DFT results

CaY2ZrAs4 (P2/m) by r2SCAN+SOC → density of states within about 0.4 eV of the Fermi energy 0.138 states/eV per atom
hexagonal LaIrAl (P-62m) by PET-OMat-S (machine-learned potential) → E_f -0.83 eV per atom
rhombohedral In3Al2N2P3 (R3m), (11-20) face, 7.6 Å thick film by optB88-vdW → electron affinity (EA) 4.58 eV
tetragonal Fr4OCl2 (I4/mmm), (100) face, 14.5 Å thick film by HISS → electron affinity (EA) 1.32 eV
orthorhombic TaWV2S8 (Pmm2) by HSE12s → maximum spin magnetic moment on a single atom 1.666 μ_B
ZnTe (F-43m), Sn substituting for Zn, 1 in 16 by r²SCAN → a 6.179 angstrom, mean distance between the dopant and its 4 nearest neighbours 3.025 angstrom, relative variation of the volume per atom 3.255 %
inverse Heusler Mn2CoAl, Na-for-Al substitution (Na_Al), 1 in every 8 substituted by GGA-PBEsol (remark: doubtful) → a 5.676 angstrom, mean distance between the dopant and its 8 nearest neighbours 2.495 angstrom, relative variation of the volume per atom 1.598 %
tetragonal ZrPd2Si2 (I4/mmm) by MS-PBEl → density of states within about 0.4 eV of the Fermi energy 0.497 states/eV per atom
orthorhombic Ru2CuAl3 (Pmma), (001) face, 12.6 Å thick film by r²SCAN → γ_surf 1.51 J/m2
CuGa3Al2O8 (Imm2), F substituting for O (next to 2 Al and 2 Ga), 1 in 16 by r²SCAN → substitution energy 1.46 eV
monoclinic Ge2Sb4STe7 (Cm), neutral vacant Te site (Va_Te) (site 5 of 7), relative to the pure elements, supercell of 42 atoms by LDA (remark: doubtful: it includes the strain energy of another functional's geometry) → defect formation energy 2.00 eV
Fe2Rh3Cu (P-3m1) by GGA-PBEsol → density of states within about 0.4 eV of the Fermi energy 0.994 states/eV per atom, electron spin polarization in an energy window around EF 17.67 %, isotropic shear modulus μ (Hill approximation) 68.86 GPa, Young's modulus (Voigt–Reuss–Hill average) 187.1 GPa, C11 353.9 GPa, C12 171.7 GPa